Calculated properties

According to r²SCAN, M'-lutetium orthotantalate has a density of 9.77 g cm⁻³, an energy above the convex hull of competing phases of -64 meV per atom and a cohesion energy of 7.47 eV/atom. In experiments on LuTaO4 (phase not stated), the density is 9.75 g/cm³.